Within DFT-HSE06, layered LiMoO2 (R-3m) (at 4 GPa) is found to have a volume of 8.6 Å³ per atom.
Within DFT-r2SCAN, GaSc2In3N6 (P3m1, trigonal) is found to have a volume of 11.7 Å³ per atom.
Al2InP3 (P6322) was studied in DFT-PBEsol, where its volume equals 17.6 Å³ per atom.
PtAu3 (Pmm2) was studied in EAM (force field), where its volume equals 16.5 Å³ per atom.